DFT results

aqueous cleavage of the Si-O bond of Si(OH)3-OC(O)CH3 (a cluster model of deposited SiO2) by water (helped by H3PO4), explicit solvation by 3 further H2O, 1 mol dm⁻³ etchant, by an associative mechanism by PBE0-D3(BJ)/SMD//B3LYP-D4 (remark: this method missed its lab check; the change with temperature is unreliable) => log₁₀(k_TST/s⁻¹) per bond (80 °C, [etchant] = 1 M) 5.2, log₁₀(k_TST/s⁻¹) per bond (160 °C, [etchant] = 1 M) 4.4
GaInZnO4 in R3m, rhombohedral, beryllium dopant on a zinc site (Be_{Zn}), ordered structure, neutral charge state, defect concentration 1×10²⁰ cm⁻³ by r²SCAN + T-matrix and Boltzmann transport (remark: this method missed its lab check; the real, disordered material conducts heat much less well) => mean defect-induced phonon scattering rate at 0.5 THz 0.022 ns⁻¹, mean defect-induced phonon scattering rate at 1 THz 0.30 ns⁻¹, mean defect-induced phonon scattering rate at 1.5 THz 1.9 ns⁻¹, mean defect-induced phonon scattering rate at 2 THz 2.9 ns⁻¹